Computed values

PET-OMAD-S (machine-learned potential) run on ordered AlP₀.₄As₀.₄Sb₀.₂ (I4̄m2, #119) finished: V/N = 23.0 Å³ per atom